{"formula": "CuSbTe3", "sg": "P2_1/m", "xc": "r²SCAN+rVV10", "Vzz at the Cu nucleus [×10²¹ V/m²]": -4.53, "asymmetry parameter η of the Cu EFG tensor": 0.22, "abs(CQ) for Cu [MHz]": 24.1, "maximum copper nuclear quadrupole resonance (NQR) frequency [MHz]": 12.1, "Vzz at the Sb nucleus [×10²¹ V/m²]": -11.7, "asymmetry parameter η of the Sb EFG tensor": 0.50}
{"formula": "BiRhO3", "sg": "C2/m", "xc": "DFT (r2SCAN)", "Vzz at the Bi nucleus [×10²¹ V/m²]": -70.4, "asymmetry parameter η of the Bi EFG tensor": 0.31, "abs(CQ) for Bi [MHz]": 718, "maximum bismuth nuclear quadrupole resonance (NQR) frequency [MHz]": 119, "Vzz at the Rh nucleus [×10²¹ V/m²]": -5.47, "asymmetry parameter η of the Rh EFG tensor": 0.21}
{"formula": "BaIr2Ge2", "sg": "Fddd", "xc": "DFT (r2SCAN)", "Vzz at the Ba nucleus [×10²¹ V/m²]": 10.6, "asymmetry parameter η of the Ba EFG tensor": 0.72, "abs(CQ) for Ba [MHz]": 60.4, "maximum barium nuclear quadrupole resonance (NQR) frequency [MHz]": 32.7, "Vzz at the Ge nucleus [×10²¹ V/m²]": 14.1, "asymmetry parameter η of the Ge EFG tensor": 0.50}
{"formula": "La2YAu2Zn2Si4", "sg": "Immm", "xc": "DFT (r2SCAN)", "Vzz at the La nucleus [×10²¹ V/m²]": -2.38, "asymmetry parameter η of the La EFG tensor": 0.60, "abs(CQ) for La [MHz]": 11.9, "maximum lanthanum nuclear quadrupole resonance (NQR) frequency [MHz]": 2.45, "Vzz at the Y nucleus [×10²¹ V/m²]": -4.29, "asymmetry parameter η of the Y EFG tensor": 0.03}
{"formula": "silver hexafluorotantalate", "sg": "P-31c", "xc": "DFT (r2SCAN)", "Vzz at the F nucleus [×10²¹ V/m²]": 5.10, "asymmetry parameter η of the F EFG tensor": 0.18}
{"formula": "C22H12F8N6NiO2", "sg": "P-1", "xc": "r²SCAN+rVV10", "Vzz at the Ni nucleus [×10²¹ V/m²]": -15.5, "asymmetry parameter η of the Ni EFG tensor": 0.43, "abs(CQ) for Ni [MHz]": 60.6, "maximum nickel nuclear quadrupole resonance (NQR) frequency [MHz]": 31.2, "Vzz at the O nucleus [×10²¹ V/m²]": -15.2, "asymmetry parameter η of the O EFG tensor": 0.05}
{"formula": "NiFeTi4", "sg": "F-43m", "xc": "DFT (r2SCAN)", "Vzz at the Fe nucleus [×10²¹ V/m²]": 0.98, "asymmetry parameter η of the Fe EFG tensor": 0.00, "Vzz at the Ni nucleus [×10²¹ V/m²]": 6.44, "asymmetry parameter η of the Ni EFG tensor": 0.00, "abs(CQ) for Ni [MHz]": 25.2, "maximum nickel nuclear quadrupole resonance (NQR) frequency [MHz]": 12.6}
{"formula": "Nb3C2", "sg": "R-3c", "xc": "DFT (r2SCAN)", "Vzz at the Nb nucleus [×10²¹ V/m²]": 8.29, "asymmetry parameter η of the Nb EFG tensor": 0.80, "abs(CQ) for Nb [MHz]": 64.1, "maximum niobium nuclear quadrupole resonance (NQR) frequency [MHz]": 10.1, "Vzz at the C nucleus [×10²¹ V/m²]": 0.33, "asymmetry parameter η of the C EFG tensor": 0.00}
{"formula": "AsHSe2", "sg": "P-1", "xc": "r²SCAN+rVV10", "Vzz at the As nucleus [×10²¹ V/m²]": -10.7, "asymmetry parameter η of the As EFG tensor": 0.48, "abs(CQ) for As [MHz]": 80.1, "maximum arsenic nuclear quadrupole resonance (NQR) frequency [MHz]": 41.6, "Vzz at the H nucleus [×10²¹ V/m²]": 1.63, "asymmetry parameter η of the H EFG tensor": 0.14}
{"formula": "PaPbLiS4", "sg": "Imma", "xc": "r²SCAN+rVV10", "Vzz at the Li nucleus [×10²¹ V/m²]": 0.045, "asymmetry parameter η of the Li EFG tensor": 0.05, "abs(CQ) for Li [MHz]": 0.043, "maximum lithium nuclear quadrupole resonance (NQR) frequency [MHz]": 0.022, "Vzz at the Pb nucleus [×10²¹ V/m²]": 5.09, "asymmetry parameter η of the Pb EFG tensor": 0.32}
{"formula": "Pd4FeV", "sg": "Pmmm", "xc": "DFT (r2SCAN)", "Vzz at the V nucleus [×10²¹ V/m²]": -2.44, "asymmetry parameter η of the V EFG tensor": 0.30, "abs(CQ) for V [MHz]": 3.07, "maximum vanadium nuclear quadrupole resonance (NQR) frequency [MHz]": 0.651, "Vzz at the Fe nucleus [×10²¹ V/m²]": -0.61, "asymmetry parameter η of the Fe EFG tensor": 0.48}
{"formula": "Sr2Pt3AgGa4", "sg": "P-4m2", "xc": "DFT (r2SCAN)", "Vzz at the Sr nucleus [×10²¹ V/m²]": 1.88, "asymmetry parameter η of the Sr EFG tensor": 0.70, "abs(CQ) for Sr [MHz]": 13.9, "maximum strontium nuclear quadrupole resonance (NQR) frequency [MHz]": 2.22, "Vzz at the Ag nucleus [×10²¹ V/m²]": 9.71, "asymmetry parameter η of the Ag EFG tensor": 0.00}
{"formula": "YCeLiS4", "sg": "Imma", "xc": "r²SCAN+rVV10", "Vzz at the Li nucleus [×10²¹ V/m²]": -0.029, "asymmetry parameter η of the Li EFG tensor": 0.50, "abs(CQ) for Li [MHz]": 0.029, "maximum lithium nuclear quadrupole resonance (NQR) frequency [MHz]": 0.015, "Vzz at the Ce nucleus [×10²¹ V/m²]": -5.80, "asymmetry parameter η of the Ce EFG tensor": 0.95}
{"formula": "LaNiCuGa", "sg": "R3m", "xc": "DFT (r2SCAN)", "Vzz at the Ga nucleus [×10²¹ V/m²]": 9.70, "asymmetry parameter η of the Ga EFG tensor": 0.00, "abs(CQ) for Ga [MHz]": 40.1, "maximum gallium nuclear quadrupole resonance (NQR) frequency [MHz]": 20.1}
{"formula": "Sc4GeC2Bi", "sg": "P-6m2", "xc": "DFT (r2SCAN)", "Vzz at the Bi nucleus [×10²¹ V/m²]": -81.7, "asymmetry parameter η of the Bi EFG tensor": 0.00, "abs(CQ) for Bi [MHz]": 834, "maximum bismuth nuclear quadrupole resonance (NQR) frequency [MHz]": 139}
{"formula": "Zr4Sb3", "sg": "I-43d", "xc": "DFT (r2SCAN)", "Vzz at the Zr nucleus [×10²¹ V/m²]": 3.25, "asymmetry parameter η of the Zr EFG tensor": 0.00, "abs(CQ) for Zr [MHz]": 13.8, "maximum zirconium nuclear quadrupole resonance (NQR) frequency [MHz]": 4.15, "Vzz at the Sb nucleus [×10²¹ V/m²]": 5.60, "asymmetry parameter η of the Sb EFG tensor": 0.00}